Simulation summary

formula  system  theory  remark  energy change on moving Ge from the film's middle to the site, negative if favorable [eV per Ge]
free-standing (001) slab of antipolar orthorhombic (Pbca) ZrO₂ with 6 cation layers  indices based on a 10.1 × 5.3 × 5.1 Å cell, adsorbate-free, 1 Ge on the Zr sublattice per 53 Å² cell, dopants at surface cation sites  PBEsol on r2SCAN+rVV10 geometries  the same calculation in r2SCAN+rVV10 missed its lab check  -1.138